formula	space group	case	method	remark	result
Ge1 Mg1 Se4 Zn1	I$\bar{4}$	-	GGA-PBEsol	-	lowest ω$_{opt}$(Γ) (< 0 if imaginary) 66.02 cm^-1; direction-averaged optical dielectric constant 6.694; long-wavelength index of refraction (isotropic average) 2.587; linear birefringence (e-ray index minus o-ray index) 0.060
Ca1 Hf1 Sb1	P4/nmm	-	optB88-vdW	-	average DOS within approximately ±0.2 eV of the Fermi level 0.362 states/eV per atom
B1 C1 Na1	P$\bar{6}$m2	-	LDA	-	average electron effective mass 0.33 m₀
Al1 O6 Pb2 Ta1	Pmm2	-	TASK	-	orientationally averaged effective hole mass (harmonic average) 0.565 m₀
Al1 Ga2 N2 P1	P3m1	-	LAK	doubtful: it includes the strain energy of another functional's geometry	E$_{form}$ -0.57 eV atom⁻¹
magnesium carbodiimide	R$\bar{3}$m	biaxially strained by -1% in the (0001) plane	LDA	-	atomic volume 10.5 A^3/atom
Ge1 Si5 Sn2	Pmm2	-	LAK	-	orientationally averaged effective hole mass (harmonic average) 0.174 m₀
S3 Sr4 Te1	Pm$\bar{3}$m	-	GGA-PBEsol	-	longitudinal acoustic velocity (polycrystalline average) 4.610 km s⁻¹; transverse wave speed c$_{T}$ in a polycrystalline solid 2.712 km s⁻¹; Debye temperature Θ$_{D}$ from the average sound velocity 290.3 K
N3 Ta2 V1	P$\bar{6}$2c	-	HSE06	-	bulk modulus 322 GPa
silver astatide	F$\bar{4}$3m	-	GGA-PBEsol	without LO-TO splitting	highest optical phonon frequency at Γ 98 cm^-1
SrCaIr2Si2	P4mm	-	GGA-PBEsol	-	elastic constant C$_{33}$ 31.20 GPa; elastic constant C$_{44}$ 39.73 GPa; ħω_p (directional average) 3.691 eV; ω$_{p}$ (basal plane) 3.374 eV; ħω_p,c 4.254 eV; orientationally averaged ρλ figure of merit 15.73 10⁻¹⁶ Ω m²
S3 Te1 W2	P3m1	uniaxial strain ∥ [11$\bar{2}$0]: +2%	vdW-DF2	-	atomic volume 22.6 A^3/atom
copper(I) dicyanamide	Cmcm	biaxially strained by +2% in the (001) plane	r2SCAN+D3(BJ)	-	lowest ω$_{opt}$(Γ) (< 0 if imaginary) 13.00 cm^-1
Ag2 Cd1 S2 Se2 Sn1	Fmm2	-	LAK	-	orientationally averaged effective hole mass (harmonic average) 0.327 m₀
Al4 Cu1 Pd1 Sc2	Amm2	constrained to the Y$_{2}$PdCuAl$_{4}$ lattice	r²SCAN	-	average DOS within approximately ±0.2 eV of the Fermi level 0.318 states/eV per atom
Sc2Se2Te	Immm	-	GGA-PBEsol	without LO-TO splitting	highest optical phonon frequency at Γ 253 cm^-1
Rb2LiRhBr6	P-3m1	-	GGA-PBEsol	-	low-frequency dielectric constant 8.4
Ga1 In2 Te3	P$\bar{3}$m1	biaxially strained by +1% in the (0001) plane	r²SCAN	-	atomic volume 28.9 A^3/atom
In2 O3 S3 Si2	P1	-	GGA-PBEsol	-	atomic volume 17.1 A^3/atom
In3 N7 Sc4	R3m	-	HSE06	-	average electron effective mass 0.55 m₀
Hg2 Pb1 Te4 Zn1	Pmm2	-	r2SCAN+rVV10+SOC	-	E$_{form}$ -0.22 eV atom⁻¹
wurtzite magnesium selenide	P6$_{3}$mc	biaxially strained by -3% in the (10$\bar{1}$0) plane	PET-OMat-S (machine-learned potential)	-	lowest ω$_{opt}$(Γ) (< 0 if imaginary) 55.01 cm^-1
Ba1 O3 Pd1	P6$_{3}$mc	-	GGA-PBEsol	-	average electron effective mass 1.50 m₀
Mg1 S2 Se4 Zn5	Cm	-1.5% [001] uniaxial strain, lateral dimensions fixed	HSE03	-	theoretical smallest direct gap 2.616 eV
K2PdS2	Immm	-	r²SCAN	without LO-TO splitting	highest optical phonon frequency at Γ 322 cm^-1
Hf1 O4 Zn2	Imma	-	HISS	-	atomic volume 11.7 A^3/atom
TiNiGe	Pnma	+1% uniaxial strain along [010]	GGA-PBEsol	-	energy difference ΔE with respect to the unstrained lattice 0.771 meV per atom; uniaxial stress (tension positive) 1.835 GPa
ScRuPtSn	I-4m2	-	rev-vdW-DF2	-	average DOS within approximately ±0.2 eV of the Fermi level 0.281 states/eV per atom; average electron speed at the Fermi level 7.119 10⁵ m/s
Sc3Si	Pm-3m	on the lattice of Sc3Ga	r²SCAN	-	theoretical band gap 0.00 eV
Sn6SiO8	F-43m	-	HISS	doubtful	orientationally averaged effective hole mass (harmonic average) 1.272 m₀
Cd1 Pb3 Te4	Pmmm	biaxially strained by +2% in the (001) plane	PET-OMAD-S (machine-learned potential)	-	energy difference ΔE with respect to the unstrained lattice 5.624 meV per atom; mean in-plane stress (negative in compression) 1.373 GPa
Ag1 Al2 Cu1	I$\bar{4}$m2	-	r²SCAN	-	electron-phonon resistivity at 300 K 8.9 μΩ cm